{"formula": "amorphous indium gallium zinc oxide with an atomic ratio of In:Ga:Zn = 2:1:2", "case": "In atom (neighbours O at 2.09, 2.14 and 2.15 Å; nearest metal Ga at 2.95 Å; 1.79 Å from the defect) with the most spin in its sphere at an O vacancy holding one H (charge 0; as H on metal; the missing O was bonded to 2 In and 1 Ga; nearest metals Ga at 1.6 Å, In at 1.8 Å, In at 3.2 Å, Ga at 3.2 Å and Zn at 3.5 Å)", "xc": "HSE06 on r2SCAN geometries", "remark": "not checked against measurements; a learned potential made the glass; this method's Ga and In couplings were 30 to 70% too small in two measured radicals; the isotropic part lacks core polarization; this form is never the stable one in HSE06", "isotropic ¹¹⁵In hyperfine coupling [MHz]": 5637, "principal ¹¹⁵In hyperfine value (smallest in size) [MHz]": 5530, "principal ¹¹⁵In hyperfine value (middle in size) [MHz]": 5535, "principal ¹¹⁵In hyperfine value (largest in size) [MHz]": 5845}
{"formula": "amorphous InGaZnO4 of low density (4.75 g/cm³)", "case": "In atom (neighbours O at 2.06, 2.11, 2.17, 2.19 and 2.25 Å; nearest metal Zn at 2.99 Å; 4.74 Å from the defect) at an O vacancy (charge +1; the missing O was bonded to 2 In and 1 Ga; nearest metals Ga at 1.8 Å, In at 2.3 Å, In at 2.6 Å, Zn at 2.7 Å and Ga at 3.1 Å)", "xc": "HSE06 on r2SCAN geometries", "remark": "not checked against measurements; a learned potential made the glass; this method's Ga and In couplings were 30 to 70% too small in two measured radicals; the isotropic part lacks core polarization; this form is never the stable one in HSE06", "isotropic ¹¹⁵In hyperfine coupling [MHz]": 71.7, "principal ¹¹⁵In hyperfine value (smallest in size) [MHz]": 69.9, "principal ¹¹⁵In hyperfine value (middle in size) [MHz]": 70.0, "principal ¹¹⁵In hyperfine value (largest in size) [MHz]": 75.3}
{"formula": "amorphous In-Ga oxide (In:Ga = 1:1)", "case": "In atom (neighbours O at 2.04, 2.05, 2.11 and 2.14 Å; nearest metal Ga at 3.35 Å; 4.82 Å from the defect) at an O vacancy (charge +1; the missing O was bonded to 3 Ga; nearest metals Ga at 1.9 Å, Ga at 2.1 Å, Ga at 2.3 Å, Ga at 3.3 Å and In at 3.4 Å)", "xc": "LAK on r2SCAN geometries", "remark": "not checked against measurements; a learned potential made the glass; the structure isn't a minimum in HSE06; it may ionize in a larger cell; the isotropic part lacks core polarization; this form is never the stable one in HSE06", "isotropic ¹¹⁵In hyperfine coupling [MHz]": 115, "principal ¹¹⁵In hyperfine value (smallest in size) [MHz]": 111, "principal ¹¹⁵In hyperfine value (middle in size) [MHz]": 112, "principal ¹¹⁵In hyperfine value (largest in size) [MHz]": 121}
{"formula": "amorphous indium gallium zinc oxide with an atomic ratio of In:Ga:Zn = 2:1:1", "case": "In atom (neighbours O at 2.12, 2.13, 2.17, 2.17 and 2.32 Å; nearest metal Zn at 2.97 Å; 2.09 Å from the defect) with the most spin in its sphere at an O vacancy (charge +1; the missing O was bonded to 3 In and 1 Zn; nearest metals In at 2.1 Å, Zn at 2.2 Å, In at 2.3 Å, In at 2.5 Å and Ga at 3.3 Å)", "xc": "LAK on r2SCAN geometries", "remark": "not checked against measurements; a learned potential made the glass; it may ionize in a larger cell; the isotropic part lacks core polarization; this form is never the stable one in HSE06", "isotropic ¹¹⁵In hyperfine coupling [MHz]": 1539, "principal ¹¹⁵In hyperfine value (smallest in size) [MHz]": 1492, "principal ¹¹⁵In hyperfine value (middle in size) [MHz]": 1493, "principal ¹¹⁵In hyperfine value (largest in size) [MHz]": 1633}
{"formula": "non-crystalline In-Zn oxide of metal composition In:Zn = 1:1", "case": "In atom (neighbours O at 2.11, 2.15, 2.26, 2.31 and 2.38 Å; nearest metal Zn at 2.92 Å; 5.19 Å from the defect) with the most spin in its sphere at an O vacancy holding one H (charge 0; as H on metal; the missing O was bonded to 2 In and 2 Zn; nearest metals In at 2.0 Å, Zn at 2.1 Å, In at 2.2 Å, Zn at 2.3 Å and Zn at 3.0 Å)", "xc": "HSE06 on r2SCAN geometries", "remark": "not checked against measurements; a learned potential made the glass; it may ionize in a larger cell; this method's Ga and In couplings were 30 to 70% too small in two measured radicals; the isotropic part lacks core polarization; this form is never the stable one in HSE06", "isotropic ¹¹⁵In hyperfine coupling [MHz]": 2131, "principal ¹¹⁵In hyperfine value (smallest in size) [MHz]": 2055, "principal ¹¹⁵In hyperfine value (middle in size) [MHz]": 2060, "principal ¹¹⁵In hyperfine value (largest in size) [MHz]": 2279}